Simulation summary

Crystal	Space group	Case	Method	Remark	Result	measured
Sr<sub>3</sub>BeN<sub>2</sub>O(110)	#123	5.3 Å film	HISS	-	valence band maximum below the vacuum level 3.41 eV	-
Sr<sub>2</sub>Ga<sub>3</sub>Al	#187	Si<sub>Ga</sub> center (site 2 of 3), 1 in 12	r²SCAN	doubtful	substitution energy E<sub>sub</sub> -0.15 eV	-
Ti<sub>4</sub>CrGa<sub>3</sub>(100)	#139	10.7 Å film	r²SCAN	-	mean nearest-neighbour (NN) spacing 2.622 Å; geometric slab thickness excluding atomic radii 9.106 Å; closest atom–atom distance 2.416 Å	-
luberoite (Pt<sub>5</sub>Se<sub>4</sub>)	-	-	MS-PBEl	doubtful: it includes the strain energy of another functional's geometry	E<sub>form</sub> -0.26 eV/atom	formation enthalpy -58 kcal/mol (298 K)
Li<sub>2</sub>MnBr<sub>5</sub>	#8	Sn<sub>Mn</sub> center, 1 in 4	PBEsol	-	substitution energy E<sub>sub</sub> 0.19 eV	-
TaPd<sub>6</sub>Cu<sub>5</sub>(010)	#65	5.9 Å film	r2SCAN+SOC	doubtful: it includes the strain energy of another functional's geometry	surface energy γ 1.62 J m-2	-
ZrTeS<sub>4</sub>	#12	free-standing 2D crystal, 1 layer	HSE06+D3	-	calculated VBM–CBM gap 1.80 eV	-
Ti2VGe2	P4/mbm	(101) surface, 10.8 Å film	HSE06	doubtful: it includes the strain energy of another functional's geometry	surface energy γ 2.24 J m-2	-
Sr<sub>2</sub>PdGe<sub>2</sub>(010)	#12	6.6 Å film	vdW-DF3-opt2	doubtful: it includes the strain energy of another functional's geometry	surface energy γ 0.96 J m-2	-
LaCo2Ga5	Immm	(010) surface, 17.1 Å film	PBEsol	-	WF 4.05 eV	-
Ru<sub>5</sub>NiAl<sub>6</sub>	#123	Fe<sub>Ru</sub> center (site 3 of 3), 1 in 20	LDA	doubtful	M<sub>tot</sub> per cell 1.889 Bohr magnetons	-
Mg<sub>2</sub>TiIr<sub>5</sub>B<sub>2</sub>	#127	Nb<sub>Ti</sub> center, 1 in 4	HSE06	doubtful	substitution energy E<sub>sub</sub> 1.02 eV	-